MgCdSe<sub>4</sub> in P2<sub>1</sub>/c was studied in r2SCAN+rVV10, where its net magnetic moment equals 0.00 μB per atom. Within r2SCAN, at 300 K with vibrations, YNbN<sub>2</sub> in P6<sub>3</sub>/mmc is found to have a volume at 300 K with vibrations by r2SCAN of 12.28 Å³ per atom. Within derived from Boltzmann transport at a constant relaxation time (r2SCAN's bands fitted to HSE06's, with spin-orbit coupling), and from Boltzmann transport with scattering in proportion to the density of states (r2SCAN's bands fitted to HSE06's, with spin-orbit coupling), Sc<sub>2</sub>TeS in R3m is found to have a Seebeck coefficient without doping at 300 K on which both models agree of 0.0 μV/K. Within r2SCAN, the (211) surface of SrLaAlGeO6 in F-43m (another cut) (remark: may be polar) is found to have a surface energy of 2.31 J/m². Zn3Ru8Te19 in Pmn21 was studied in r2SCAN, where its density equals 7.93 g/cm³, its energy above competing phases equals 39 meV/atom and its cohesive energy equals 3.66 eV/atom. ScSiTe3 in R-3 (temperature: 900, bands: hse06, doping: 19) was studied in Boltzmann transport at a constant relaxation time (r2SCAN's bands fitted to HSE06's, with spin-orbit coupling), where its Seebeck coefficient with 10¹⁹ electrons per cm³ at 900 K from the bands alone equals -492 μV/K, its conductivity mass with 10¹⁹ electrons per cm³ at 900 K equals 0.81 mₑ, its complexity factor with 10¹⁹ electrons per cm³ at 900 K equals 2.6, its peak power factor with electrons at 900 K for 10 fs equals 42.2 μW/(cm K²), its peak power factor with electrons at 900 K for 10 fs along the best axis equals 63.3 μW/(cm K²) and its ratio of the best axis's peak power factor with electrons at 900 K to the worst axis's at that doping equals 663.7. ThCoGe in Pnma was studied in r2SCAN, where its volume equals 19.2 Å³ per atom. MoGeAs in Cm was studied in r2SCAN, where its net magnetic moment equals 0.00 μB per atom. Within r2SCAN+rVV10, Ti<sub>23</sub>MoN<sub>25</sub>Br<sub>12</sub>F<sub>11</sub> in Pmm2 is found to have a density of 3.88 g/cm³, an energy above competing phases of 71 meV/atom and a cohesive energy of 5.66 eV/atom. Within HSE06, Sr<sub>3</sub>CaB<sub>8</sub>O<sub>16</sub> in P-1 is found to have a calculated least direct gap of 7.48 eV. Within r2SCAN+rVV10, Ba<sub>2</sub>AgAs in Fm-3m is found to have a shear modulus of 23 GPa and a Young's modulus of 57 GPa. K<sub>16</sub>Na<sub>2</sub>Ni<sub>9</sub>O<sub>18</sub> in I4/mmm (temperature: 300) was studied in Boltzmann equation in r2SCAN+U, where its mean width of the phonons, as a share of their frequency, at 300 K by the Boltzmann equation in r2SCAN+U equals 8.25 %. Within r2SCAN+D4, TaSi<sub>2</sub>P<sub>4</sub> in R3m is found to have a formation energy of -0.37 eV per atom. BeSiB<sub>2</sub>S<sub>6</sub> in C2 was studied in r2SCAN+rVV10, where its density equals 2.64 g/cm³, its energy above competing phases equals 83 meV/atom and its cohesive energy equals 4.61 eV/atom. Within r2SCAN+rVV10, BaBe<sub>2</sub>As<sub>2</sub> in I4/mmm (temperature: 300) is found to have a lattice thermal conductivity in its best direction at 300 K by the Boltzmann equation in r2SCAN of 6.93 W/(m K), a mean lattice thermal conductivity with one isotope of each element at 300 K by the Boltzmann equation in r2SCAN of 5.96 W/(m K), a share of the heat-carrying phonons' scattering that is by four-phonon collisions at 300 K by the Boltzmann equation in r2SCAN of 10.8 %, a free path beyond which half of the heat is carried at 300 K by the Boltzmann equation in r2SCAN of 15.3 nm, a lattice thermal conductivity along a at 300 K by the Boltzmann equation in r2SCAN of 6.93 W/(m K) and a lattice thermal conductivity along b at 300 K by the Boltzmann equation in r2SCAN of 6.93 W/(m K). Within phonons at Γ and the response to a field (r2SCAN), Hf<sub>2</sub>ZrN<sub>4</sub> in Cmcm is found to have a static permittivity, as AMSET was given it of 59.2 and a polar phonon's effective energy of 60 meV.